Crystal & Symmetry & Case & Method & Remark & Lowest optical phonon at the zone centre (negative if imaginary) [cm⁻¹] \\
\hline
B₃PAsSb & Imm2 & - & MACE-MPA-0 (machine-learned potential) & - & 118.4 \\
MoSnLiNaO₆ & R3 & - & PBEsol & - & -30.67 \\
Al₂NiRu & P4/mmm & (001) biaxial strain, ε = -3% & PET-OMat-S (machine-learned potential) & - & 174.1 \\
rhombohedral NbKO₃ & - & at p = 6 GPa & PW91 & - & 163.0 \\
Cs2CuSbF6 & P4/mmm & - & SevenNet-0 (machine-learned potential) & - & -212.9 \\
AuCu3-type Pd₃Mg & - & - & PBE & doubtful & 128.8 \\
BaSrHfTiO6 & Pmmm & - & MACE-MPA-0+D3(BJ) (machine-learned potential) & - & -251.0 \\
HfTi₂BaO₆ & R32 & - & MACE-MPA-0 (machine-learned potential) & - & -202.6 \\
Sn₂KAsBr₂ & P6̄m2 & - & PBEsol & - & 48.19 \\
wurtzite AlN & P6₃mc & - & PW91 & - & 236.7 \\
AlInPAs & Pmm2 & - & PBEsol & - & 75.76 \\
C & - & nanosheet, uniaxial ΔL/L0 = +4.8% along the in-plane direction orthogonal to a shortest lattice vector & LCBOP (force field) & - & 831.3 \\
AlAu & Fd3̄m & constrained to the LiAl lattice & LDA & - & 122.7 \\
AlInO₃ & R3 & - & SevenNet-0 (machine-learned potential) & - & 103.8 \\
Sn₂BaO₃ & P4/nmm & - & LDA & - & 18.62 \\
MoWCSi & P3m1 & - & MACE-MPA-0 (machine-learned potential) & - & 101.8 \\